Calculations on InTe₃ [P-3m1] (scheme: MBD-FI, parts: layers) with HSE06 without dispersion (on r2SCAN+rVV10's structures) yield an E_exf (HSE06, no dispersion) of 0.4 meV/Å^2.
Calculations on Nb₅S₈F₂ [R3m] (scheme: MBD-FI, parts: layers) with HSE06 without dispersion (on r2SCAN+rVV10's structures) yield an E_exf (HSE06, no dispersion) of -1.3 meV/Å^2.
With HSE06 without dispersion (on r2SCAN+rVV10's structures), we obtain for BiCu2SbS4 [Pmn21] (scheme: MBD-FI, parts: layers) an E_exf (HSE06, no dispersion) of 31.8 meV/Å^2.
With HSE06 without dispersion (on r2SCAN+D4's structures), we obtain for GaGe₂Si₁₅Te₂ [Cmc2₁] (scheme: MBD-FI, parts: layers) an E_exf (HSE06, no dispersion) of 0.2 meV/Å^2.
With HSE06 without dispersion (on r2SCAN+rVV10's structures), we obtain for GeSeS [P2₁/c] (scheme: MBD-FI, parts: layers) an E_exf (HSE06, no dispersion) of -1.4 meV/Å^2.
With HSE06 without dispersion (on r2SCAN+rVV10's structures), we obtain for CaBiO₂Cl [I4mm] (scheme: MBD-FI, parts: layers) an E_exf (HSE06, no dispersion) of 28.8 meV/Å^2.
With the tool for HSE06 with many-body dispersion, we obtain for 3R-NbS₂ (scheme: MBD-FI, parts: layers) an E_exf (HSE06, no dispersion) of -4.1 meV/Å^2.
Calculations on Na2H4TeO6 [C2/m] (scheme: MBD-FI, parts: layers) with HSE06 without dispersion (on r2SCAN+rVV10's structures) yield an E_exf (HSE06, no dispersion) of 30.6 meV/Å^2.
Calculations on TaHS2 [R3m] (scheme: MBD-FI, parts: layers) with HSE06 without dispersion (on r2SCAN+rVV10's structures) yield an E_exf (HSE06, no dispersion) of -3.0 meV/Å^2.
With HSE06 without dispersion (on r2SCAN+D4's structures), we obtain for LiOH [P4/nmm] (scheme: MBD-FI, parts: layers) an E_exf (HSE06, no dispersion) of 3.1 meV/Å^2.
With HSE06 without dispersion (on r2SCAN+U+rVV10's structures), we obtain for Mn₇(As₃O₆)₂(OH)₈ [R-3] (scheme: MBD-FI, parts: layers) an E_exf (HSE06, no dispersion) of -2.9 meV/Å^2.
Calculations on rhombohedral MoS₂ (scheme: MBD-FI, parts: layers) with HSE06 without dispersion (on r2SCAN+D4's structures) yield an E_exf (HSE06, no dispersion) of -3.0 meV/Å^2.